When MgZr4In in Cmmm is calculated with r2SCAN, the reflectance at a wavelength of 450 nm is 53 %, the reflectance at a wavelength of 550 nm is 55 %, the reflectance at a wavelength of 633 nm is 55 % and the reflectance at a wavelength of 650 nm is 56 %.

When tetragonal Ga4 Mg4 Sr1 in P42/nmc is calculated with r2SCAN, the reflectance at a wavelength of 450 nm is 67 %, the reflectance at a wavelength of 550 nm is 68 %, the reflectance at a wavelength of 633 nm is 67 % and the reflectance at a wavelength of 650 nm is 66 %.

We ran r2SCAN on TiCoRhIr in Pmmm and found that its reflectance at a wavelength of 450 nm is 67 %, its reflectance at a wavelength of 550 nm is 63 %, its reflectance at a wavelength of 633 nm is 59 % and its reflectance at a wavelength of 650 nm is 59 %.

We ran r2SCAN on hexagonal Ga6 Sc1 Y2 in P6/mmm and found that its reflectance at a wavelength of 450 nm is 45 %, its reflectance at a wavelength of 550 nm is 48 %, its reflectance at a wavelength of 633 nm is 49 % and its reflectance at a wavelength of 650 nm is 50 %.

We ran r2SCAN on tetragonal Ta2 W1 Zn1 in P4/mmm and found that its reflectance at a wavelength of 450 nm is 52 %, its reflectance at a wavelength of 550 nm is 55 %, its reflectance at a wavelength of 633 nm is 60 % and its reflectance at a wavelength of 650 nm is 60 %.

We ran r2SCAN+rVV10 on tetragonal La4 P1 Te3 in I4/mmm and found that its reflectance at a wavelength of 450 nm is 21 %, its reflectance at a wavelength of 550 nm is 21 %, its reflectance at a wavelength of 633 nm is 15 % and its reflectance at a wavelength of 650 nm is 13 %.

We ran r2SCAN+rVV10 on monoclinic Au3 Sb2 Sn2 in C2/m and found that its reflectance at a wavelength of 450 nm is 69 %, its reflectance at a wavelength of 550 nm is 71 %, its reflectance at a wavelength of 633 nm is 69 % and its reflectance at a wavelength of 650 nm is 69 %.

We ran r2SCAN on tetragonal Pd1 Rh5 in P4/mmm and found that its reflectance at a wavelength of 450 nm is 77 %, its reflectance at a wavelength of 550 nm is 81 %, its reflectance at a wavelength of 633 nm is 83 % and its reflectance at a wavelength of 650 nm is 83 %.

When Fe4Co2SnSi in P-4m2 is calculated with r2SCAN, the reflectance at a wavelength of 450 nm is 53 %, the reflectance at a wavelength of 550 nm is 56 %, the reflectance at a wavelength of 633 nm is 59 % and the reflectance at a wavelength of 650 nm is 59 %.

We ran r2SCAN on hexagonal Mg3 Ni1 Ru2 Sn3 in P-62m and found that its reflectance at a wavelength of 450 nm is 40 %, its reflectance at a wavelength of 550 nm is 40 %, its reflectance at a wavelength of 633 nm is 47 % and its reflectance at a wavelength of 650 nm is 47 %.

We ran r2SCAN+rVV10 on orthorhombic La1 Se4 Sn2 in Cmcm and found that its reflectance at a wavelength of 450 nm is 42 %, its reflectance at a wavelength of 550 nm is 44 %, its reflectance at a wavelength of 633 nm is 40 % and its reflectance at a wavelength of 650 nm is 39 %.

When tetragonal Ag1 In1 Mg2 in P4/mmm is calculated with r2SCAN, the reflectance at a wavelength of 450 nm is 79 %, the reflectance at a wavelength of 550 nm is 85 %, the reflectance at a wavelength of 633 nm is 81 % and the reflectance at a wavelength of 650 nm is 82 %.

We ran r2SCAN on orthorhombic Al3 Ir4 Zn1 in Pmmm and found that its reflectance at a wavelength of 450 nm is 42 %, its reflectance at a wavelength of 550 nm is 44 %, its reflectance at a wavelength of 633 nm is 46 % and its reflectance at a wavelength of 650 nm is 46 %.

When orthorhombic Ag5 Ga1 Y6 in Cmmm is calculated with r2SCAN, the reflectance at a wavelength of 450 nm is 35 %, the reflectance at a wavelength of 550 nm is 44 %, the reflectance at a wavelength of 633 nm is 48 % and the reflectance at a wavelength of 650 nm is 49 %.

When monoclinic Ga4 Si2 Sr3 in C2/m is calculated with r2SCAN, the reflectance at a wavelength of 450 nm is 42 %, the reflectance at a wavelength of 550 nm is 45 %, the reflectance at a wavelength of 633 nm is 41 % and the reflectance at a wavelength of 650 nm is 40 %.

When orthorhombic B4 Ca1 Ru1 in Cmmm is calculated with r2SCAN, the reflectance at a wavelength of 450 nm is 42 %, the reflectance at a wavelength of 550 nm is 42 %, the reflectance at a wavelength of 633 nm is 44 % and the reflectance at a wavelength of 650 nm is 44 %.

We ran r2SCAN on Ti4Mn3Pt in Pmmm and found that its reflectance at a wavelength of 450 nm is 54 %, its reflectance at a wavelength of 550 nm is 53 %, its reflectance at a wavelength of 633 nm is 55 % and its reflectance at a wavelength of 650 nm is 56 %.

We ran r2SCAN on PuAl2 in Fd-3m and found that its reflectance at a wavelength of 450 nm is 55 %, its reflectance at a wavelength of 550 nm is 53 %, its reflectance at a wavelength of 633 nm is 55 % and its reflectance at a wavelength of 650 nm is 56 %.

When hexagonal Co4 Pt1 V1 in P6/mmm is calculated with r2SCAN, the reflectance at a wavelength of 450 nm is 63 %, the reflectance at a wavelength of 550 nm is 61 %, the reflectance at a wavelength of 633 nm is 61 % and the reflectance at a wavelength of 650 nm is 61 %.

When tetragonal Bi1 Ca1 Sn2 in P4/mmm is calculated with r2SCAN+rVV10, the reflectance at a wavelength of 450 nm is 73 %, the reflectance at a wavelength of 550 nm is 79 %, the reflectance at a wavelength of 633 nm is 80 % and the reflectance at a wavelength of 650 nm is 80 %.

When orthorhombic Fe3 Mg1 Rh4 in Pmmm is calculated with r2SCAN, the reflectance at a wavelength of 450 nm is 61 %, the reflectance at a wavelength of 550 nm is 60 %, the reflectance at a wavelength of 633 nm is 59 % and the reflectance at a wavelength of 650 nm is 58 %.

When LaAg3Zn2 in Cmcm is calculated with r2SCAN, the reflectance at a wavelength of 450 nm is 56 %, the reflectance at a wavelength of 550 nm is 64 %, the reflectance at a wavelength of 633 nm is 63 % and the reflectance at a wavelength of 650 nm is 63 %.

When orthorhombic B2 Ir1 La1 Ru2 in Cmmm is calculated with r2SCAN, the reflectance at a wavelength of 450 nm is 44 %, the reflectance at a wavelength of 550 nm is 45 %, the reflectance at a wavelength of 633 nm is 49 % and the reflectance at a wavelength of 650 nm is 48 %.

We ran r2SCAN on tetragonal Ca1 Pt4 Zn8 in I4/mmm and found that its reflectance at a wavelength of 450 nm is 50 %, its reflectance at a wavelength of 550 nm is 66 %, its reflectance at a wavelength of 633 nm is 73 % and its reflectance at a wavelength of 650 nm is 74 %.